DFT results

| formula | symmetry | case | theory | remark | surface energy σ [J m⁻²] |
|---|---|---|---|---|---|
| (100)-oriented Fe2NiB surface | Pnma | 7.9-Å-thick slab | DFT (LDA) | doubtful: it includes the strain energy of another functional's geometry | 3.90 |
| ZrPbO4 | I41/a | (110) surface, 5.5 Å film | hybrid DFT (HSE06) | - | 1.29 |
| (010)-oriented Sc3AsSe2 surface | C2/m | 17.2-Å-thick slab | PET-MAD-S 1.6 (machine-learned potential) | - | 1.30 |
| (11-20)-oriented CdHgSeTe surface | R3m | 8.9-Å-thick slab | DFT (r2SCAN) | - | 0.19 |
| (110)-oriented Y2PtIn surface | P4/mmm | 5.0-Å-thick slab | HISS | doubtful: it includes the strain energy of another functional's geometry | 0.97 |
| BaSbAsO6 | P312 | (11-20) surface, 7.7 Å film | hybrid DFT (HSE06) | - | 0.89 |
| Mg2SiO4 | Fddd | (001) surface, 8.1 Å film | MACE-MPA-0 (machine-learned potential) | - | 1.12 |
| (10-10)-oriented Mn6Ge2P surface | P-62m | 10.9-Å-thick slab | HSEsol | doubtful: it includes the strain energy of another functional's geometry | 1.46 |
| Co5Cu | P-6m2 | (11-20) surface, 3.7 Å film | DFT (r2SCAN) | - | 2.42 |
| (11-20)-oriented MgHg3SeTe3 surface | R3m | 11.3-Å-thick slab | WC | doubtful: it includes the strain energy of another functional's geometry | 0.25 |
| (100)-oriented Ni2ZrGe2 surface | I4/mmm | 5.7-Å-thick slab | DFT-PBEsol | - | 2.07 |
| Ba2BiSbO6 | C2/m | (010) surface, 12.0 Å film | hybrid DFT (HSE06) | - | 0.79 |
| (001)-oriented Sc3GeS2 surface | Immm | 5.6-Å-thick slab | PET-OMat-S (machine-learned potential) | - | 1.04 |
| (100)-oriented BaMgAg2In surface | I-4m2 | 6.8-Å-thick slab | DFT-PBEsol | - | 0.72 |
| (110)-oriented MgPtNiAl surface | F-43m | 12.8-Å-thick slab | hybrid DFT (HSE06) | doubtful: it includes the strain energy of another functional's geometry | 1.30 |
| (001)-oriented Ti3Cu2Al4 surface | C2/m | 13.5-Å-thick slab | hybrid DFT (HSE06) | doubtful: it includes the strain energy of another functional's geometry | 1.78 |
| (100)-oriented VPd5 surface | Cmmm | 5.8-Å-thick slab | SevenNet-0 (machine-learned potential) | - | 1.57 |
| (110)-oriented barium metatitanate surface | C2/c | 15.1-Å-thick slab | DFT (LDA) | doubtful: it includes the strain energy of another functional's geometry | 0.68 |
| Pb3SnSe4 | P4/mmm | (110) surface, 15.1 Å film | HISS | doubtful: it includes the strain energy of another functional's geometry | 0.20 |
| (100)-oriented PbHg4Se5 surface | Imm2 | 4.4-Å-thick slab | DFT (LDA) | doubtful: it includes the strain energy of another functional's geometry | 0.35 |
| (001)-oriented Y4CoAg surface | C2/c | 11.6-Å-thick slab | DFT (r2SCAN) | doubtful: it includes the strain energy of another functional's geometry | 1.25 |
| (10-10)-oriented Pt3Cu2 surface | P-3m1 | 7.0-Å-thick slab | hybrid DFT (HSE06) | doubtful: it includes the strain energy of another functional's geometry | 2.12 |
| (100)-oriented AuAg2In surface | I-4m2 | 8.3-Å-thick slab | HISS | doubtful: it includes the strain energy of another functional's geometry | 0.87 |
| (010)-oriented CrIr5 surface | Cmmm | 5.7-Å-thick slab | DFT (r2SCAN) | doubtful: it includes the strain energy of another functional's geometry | 2.90 |
| (001)-oriented Ti2Co surface | I4/mmm | 9.5-Å-thick slab | DFT-PBEsol | - | 2.34 |
| (001)-oriented PtSbAs surface | P2_13 | 9.3-Å-thick slab | hybrid DFT (HSE06) | doubtful: it includes the strain energy of another functional's geometry | 0.99 |
| (100)-oriented TiNb3C2N2 surface | I4/mmm | 10.9-Å-thick slab | PET-OMat-S (machine-learned potential) | - | 1.01 |
| SrMgAg | P4/nmm | (100) surface, 11.3 Å film | PET-OMat-S (machine-learned potential) | - | 0.54 |
| (110)-oriented RuPtNi2Al4 surface | P4mm | 6.4-Å-thick slab | DFT (r2SCAN) | - | 1.72 |
| (001)-oriented LiCaAs surface | Pnma | 7.8-Å-thick slab | PET-OMAD-S (machine-learned potential) | - | 0.80 |
| V2O3 | C2/m | (100) surface, 5.0 Å film | DFT-PBEsol | - | 1.10 |
| MgHg2Zn2Te5 | I-4m2 | (100) surface, 6.7 Å film | PET-OMat-S (machine-learned potential) | - | 0.20 |